With ωB97M-V/SMD//B3LYP-D4, we obtain for the first transition state in the aqueous cleavage of the Si-N bond of SiF3-NHSiH3 (a cluster model of silicon nitride) by water (helped by NH4⁺) (3 further explicit waters, etchant at 1 mol/L, associative path; at this point: Si-O forms) a Si(central)–N(leaving) Wiberg index of 0.85, an intrinsic atomic orbital (IAO) charge on the Si center of 2.03 e, a net atomic charge of the leaving N from IAO population analysis of -1.20 e and a Wiberg index of the developing Si···O bond of 0.13.
With ωB97M-V/SMD//B3LYP-D4, we obtain for the fourth transition state in the aqueous cleavage of the Si-N bond of Si(OH)3-NH2 (a cluster model of silicon nitride) by OH⁻ (4 further explicit waters, etchant at 1 mol/L, associative path; at this point: Si-N breaks) a Si(central)–N(leaving) Wiberg index of 0.25, an intrinsic atomic orbital (IAO) charge on the Si center of 1.84 e and a net atomic charge of the leaving N from IAO population analysis of -0.79 e.
Calculations on the third transition state in the aqueous cleavage of the Si-N bond of SiCl(OH)2-NHSiH3 (a cluster model of nitride with leftover Cl) by H3PO4 (3 further explicit waters, etchant at 1 mol/L, associative path; at this point: Si-N breaks) with ωB97M-V/SMD//B3LYP-D4 yield a Si(central)–N(leaving) Wiberg index of 0.11, an intrinsic atomic orbital (IAO) charge on the Si center of 1.77 e and a net atomic charge of the leaving N from IAO population analysis of -1.00 e.
Calculations on the intermediate in the aqueous cleavage of the Si-N bond of Si(OH)3-NHSiH3 (a cluster model of silicon nitride) by HCl (3 further explicit waters, etchant at 1 mol/L, its parts already together, associative path; at this point: adduct) with ωB97M-V/SMD//B3LYP-D4 yield a Si(central)–N(leaving) Wiberg index of 0.48, an intrinsic atomic orbital (IAO) charge on the Si center of 1.77 e, a net atomic charge of the leaving N from IAO population analysis of -0.94 e and a Wiberg index of the Si–Cl bond just formed of 0.50.
With ωB97M-V/SMD//B3LYP-D4, we obtain for the fifth intermediate in the aqueous cleavage of the Si-N bond of SiF3-NHSiH3 (a cluster model of silicon nitride) by water (helped by H3PO4) (3 further explicit waters, etchant at 1 mol/L, associative path; at this point: adduct) a Si(central)–N(leaving) Wiberg index of 0.45, an intrinsic atomic orbital (IAO) charge on the Si center of 2.00 e, a net atomic charge of the leaving N from IAO population analysis of -0.94 e and a Wiberg index of the Si–O bond just formed of 0.73.
With ωB97M-V/SMD//B3LYP-D4, we obtain for the second intermediate in the aqueous cleavage of the Si-N bond of SiF3-NHSiH3 (a cluster model of silicon nitride) by F⁻ (3 further explicit waters, etchant at 1 mol/L, associative path; at this point: adduct) a Si(central)–N(leaving) Wiberg index of 0.65, an intrinsic atomic orbital (IAO) charge on the Si center of 1.94 e, a net atomic charge of the leaving N from IAO population analysis of -1.21 e and a Wiberg index of the Si–O bond just formed of 0.33.
With ωB97M-V/SMD//B3LYP-D4, we obtain for the fifth intermediate in the aqueous cleavage of the Si-N bond of Si(CH3)(NH2)2-NHSiH3 (a cluster model of SiCN) by HF (3 further explicit waters, etchant at 1 mol/L, associative path; at this point: adduct) a Si(central)–N(leaving) Wiberg index of 0.45, an intrinsic atomic orbital (IAO) charge on the Si center of 1.70 e and a net atomic charge of the leaving N from IAO population analysis of -0.95 e.
With ωB97M-V/SMD//B3LYP-D4, we obtain for the third intermediate in the aqueous cleavage of the Si-N bond of Si(CH3)(NH2)2-NHSiH3 (a cluster model of SiCN) by H3PO4 (3 further explicit waters, etchant at 1 mol/L, associative path; at this point: adduct) a Si(central)–N(leaving) Wiberg index of 0.45, an intrinsic atomic orbital (IAO) charge on the Si center of 1.68 e, a net atomic charge of the leaving N from IAO population analysis of -0.94 e and a Wiberg index of the Si–O bond just formed of 0.75.
With ωB97M-V/SMD//B3LYP-D4, we obtain for the first transition state (TS1) for breaking the Si-N bond of the Si3N4 model cluster Si(OH)3-NH2 with OH⁻(aq) (1 further explicit water, etchant at 1 mol/L, associative path; at this point: Si-O forms and H transfer) a Si(central)–N(leaving) Wiberg index of 0.80, an intrinsic atomic orbital (IAO) charge on the Si center of 1.85 e, a net atomic charge of the leaving N from IAO population analysis of -1.06 e and a Wiberg index of the developing Si···O bond of 0.21.
Calculations on the third saddle point along the reaction coordinate for Si–N cleavage by OH⁻ in water (SiCN modeled as a Si(OH)3-NHCH3 cluster) (3 further explicit waters, etchant at 1 mol/L, associative path; at this point: H transfer) with ωB97M-V/SMD//B3LYP-D4 yield a Si(central)–N(leaving) Wiberg index of 0.35, an intrinsic atomic orbital (IAO) charge on the Si center of 1.83 e and a net atomic charge of the leaving N from IAO population analysis of -0.61 e.
With ωB97M-V/SMD//B3LYP-D4, we obtain for the second transition structure along the aqueous pathway for H3O⁺-assisted Si–N scission by HF in SiCN modeled as a Si(CH3)(OH)2-NHSiH3 cluster (3 further explicit waters, etchant at 1 mol/L, its parts already together, associative path; at this point: H transfer) a Si(central)–N(leaving) Wiberg index of 0.39, an intrinsic atomic orbital (IAO) charge on the Si center of 1.82 e and a net atomic charge of the leaving N from IAO population analysis of -0.95 e.
Calculations on the second transition state in the aqueous cleavage of the Si-N bond of Si(OSiH3)(NH2)2-NHSiH3 (a cluster model of silicon oxynitride) by water (3 further explicit waters, in pure water, associative path; at this point: H transfer) with ωB97M-V/SMD//B3LYP-D4 yield a Si(central)–N(leaving) Wiberg index of 0.51, an intrinsic atomic orbital (IAO) charge on the Si center of 1.77 e and a net atomic charge of the leaving N from IAO population analysis of -1.03 e.
Calculations on the fifth intermediate in the aqueous cleavage of the Si-N bond of Si(NH2)3-NHSiF3 (a cluster model of silicon nitride) by water (helped by H3PO4) (3 further explicit waters, etchant at 1 mol/L, associative path; at this point: adduct) with ωB97M-V/SMD//B3LYP-D4 yield a Si(central)–N(leaving) Wiberg index of 0.37, an intrinsic atomic orbital (IAO) charge on the Si center of 1.74 e, a net atomic charge of the leaving N from IAO population analysis of -0.99 e and a Wiberg index of the Si–O bond just formed of 0.69.
Calculations on the second transition state in the aqueous cleavage of the Si-N bond of Si(NH2)2F-NHSiH3 (a cluster model of silicon nitride) by acid hydrolysis with H3O⁺ (6 further explicit waters, etchant at 1 mol/L, associative path; at this point: 2 H transfers) with ωB97M-V/SMD//B3LYP-D4 yield a Si(central)–N(leaving) Wiberg index of 0.78, an intrinsic atomic orbital (IAO) charge on the Si center of 1.82 e and a net atomic charge of the leaving N from IAO population analysis of -1.18 e.
Calculations on the fourth intermediate in the aqueous cleavage of the Si-N bond of SiF3-N(SiH3)2 (a cluster model of silicon nitride) by NH2O⁻ (3 further explicit waters, etchant at 1 mol/L, associative path; at this point: adduct) with ωB97M-V/SMD//B3LYP-D4 yield a Si(central)–N(leaving) Wiberg index of 0.54, an intrinsic atomic orbital (IAO) charge on the Si center of 1.88 e and a net atomic charge of the leaving N from IAO population analysis of -1.33 e.
Calculations on the sixth intermediate in the aqueous cleavage of the Si-N bond of Si(NH2)3-N(SiH3)2 (a cluster model of silicon nitride) by water (helped by NH4⁺) (3 further explicit waters, etchant at 1 mol/L, associative path; at this point: adduct) with ωB97M-V/SMD//B3LYP-D4 yield a Si(central)–N(leaving) Wiberg index of 0.39, an intrinsic atomic orbital (IAO) charge on the Si center of 1.72 e and a net atomic charge of the leaving N from IAO population analysis of -1.08 e.